Task: estimate the r²SCAN on HSE06 geometries result for the (Be_B–Vac_N) defect complex in h-BN (at the measured lattice, charge -1, spin 1/2, about C2v symmetry, nucleus: B with 3 N at 1.43 to 1.44 Å, 2.47 Å from the atom with the most spin).
Answer: nuclear quadrupole coupling constant of ¹¹B 3.56 MHz and spin density integrated over the atom's Voronoi cell 0.050 electrons

Task: estimate the r²SCAN ΔSCF result for the (Ca_Ga–F_N) defect complex in wurtzite GaN in #186 (charge +1, atom: N with 3 Ga at 1.89 to 1.90 Å and 1 Ca at 2.21 Å, 2.2 Å from the defect) (remark: such values missed their lab check).
Answer: ΔE_B(N 1s) relative to the perfect crystal -0.59 eV, N 1s initial-state CLS vs. defect-free bulk -0.70 eV and final-state contribution to the N 1s core-level shift relative to the perfect crystal 0.11 eV

Task: estimate the r²SCAN+rVV10 result for the reaction Ga* + 3 F* + 2 Hdmae(g) → Ga vacancy + GaF(dmae)2(g) + 2 HF(g) (dmae = 2-dimethylaminoethoxide) at a top Ga atom (originally bonded to 5 F) on GaF3(01-12) at its fivefold site (2.01 nm² cell) (remark: this method missed its lab check on which materials etch).
Answer: ΔE_rxn per atom removed (overall reaction) 3.30 eV

Task: estimate the r²SCAN on HSE06 geometries result for La on Al's site next to interstitial Cu in α-Al2O3 in R-3c (charge 0, spin 1/2, about C1 symmetry, nucleus: Cu with 3 O at 1.95 to 2.00 Å and 1 Al at 2.17 Å, part of the defect and with the most spin) (remark: this charge is never the stable one).
Answer: spin density integrated over the atom's Voronoi cell 0.274 electrons

Task: estimate the transition-state theory with Eckart tunneling on ωB97M-V//ωB97X-D3(BJ) result for the reaction of Ga(CH3)2(OH) with H2O to form Ga(CH3)(OH)2 and CH4 in the gas phase (remark: this method missed its lab check on rates).
Answer: log10 of the reaction efficiency k/k_coll at 100 °C in the high-pressure limit -12.1, log10 of the reaction efficiency k/k_coll at 200 °C in the high-pressure limit -10.6, log10 of the reaction efficiency k/k_coll at 300 °C in the high-pressure limit -9.5 and log10 of the reaction efficiency k/k_coll at 400 °C in the high-pressure limit -8.7

Task: estimate the LAK on r²SCAN geometries result for an O atom (bonded to 2 In and 2 Zn; 3.37 Å from the defect) at interstitial H (charge +1; as a hydroxyl; nearest metals Zn at 2.3 Å, In at 2.7 Å, Zn at 2.8 Å, In at 2.9 Å and Zn at 3.0 Å) in a-InZnO (In:Zn = 1:2) (remark: such values missed their lab check; a learned potential made the glass; includes a lasting rearrangement of the glass).
Answer: ¹⁷O quadrupole coupling constant (C_Q) 1.51 MHz

Q: What does HSE06 give for F_O in a-Ga2O3 (mean over 7 sites with 3 Ga around the defect's anion, Fermi level at the conduction band minimum, against ½F2 and ½O2) (remark: a learned potential made the glass; not checked against measurements)?
A: The formation energy in charge state +1 is 0.66 eV.

Task: estimate the HSE06 at r²SCAN's lattice result for the (Si_Hf–Ta_Hf) defect complex in ferroelectric orthorhombic HfO2 (charge +1, C1 symmetry, local vibrational mode: the highest of 3) (remark: its lab check passed, but had no case like this; the structure may be metastable in r2SCAN).
Answer: harmonic wavenumber 896 cm^-1

Q: What does LDA + Kubo-Greenwood on PBEsol geometries give for antisite disorder in Ni3Al in Pm-3m (long-range order parameter 0.74, where 1 is ordered and 0 random, begun with parallel moments, atoms at rest, averaged over directions) (remark: not checked against measurements; spin-orbit coupling, which is left out, would probably raise it; functionals differ widely on it; any ferromagnetism of this host is weak, and may not be real)?
A: The spin-resolved residual resistivity for spin aligned with the starting magnetization is 140 micro-ohm cm and the spin-resolved residual resistivity for spin opposite to the starting magnetization is 160 micro-ohm cm.

Q: What does LDA give for wurtzite GaN with Li on 4.17% of the cation sites and Nb on 4.17% of the cation sites (stress-free, one quasi-random Ga44Li2Nb2N48 cell, lowest unconstrained path found for polarization reversal in 48 formula units) (remark: not checked against measurements)?
A: The polarization reversal barrier is 111.7 meV per formula unit.

Task: estimate the PBEsol result for a 6-atom Sn cluster on β-Si3N4(10-10) with 4.5 NH2 and 4.5 NH per nm² (lowest form found, unreacted with the surface) (remark: the same calculation in r2SCAN+rVV10 missed its lab check; may include a change of the surface itself).
Answer: E_b/n relative to isolated adatoms (positive = attractive) 1.68 eV and energy cost of splitting off one atom as an isolated adatom 2.06 eV

Task: estimate the r²SCAN + T-matrix and Boltzmann transport result for Y_Si in 3C-CSi (electrically neutral, paramagnetic with 1 unpaired e⁻) (remark: this method missed its lab check; leaves out scattering by the defect's spin or reorientation; may not be converged in the phonon mesh).
Answer: defect concentration for a 10% reduction in lattice thermal conductivity at 300 K 1.8e+18 per cm³ and defect concentration for a 50% reduction in lattice thermal conductivity at 300 K 4.4e+19 per cm³